Computed values

amorphous indium-zinc oxide (5:1 In:Zn), In atom (bonded to 5 O; 3.39 Å from the defect) at an O vacancy holding one H (charge +1; as H on metal; the missing O was bonded to 3 In; nearest metals In at 2.0 Å, In at 2.3 Å, In at 2.3 Å, Zn at 3.0 Å and In at 3.4 Å) | LAK on r²SCAN geometries (remark: such values missed their lab check, which had only other elements; a learned potential made the glass) | ¹¹⁵In quadrupolar coupling constant C_Q -128 MHz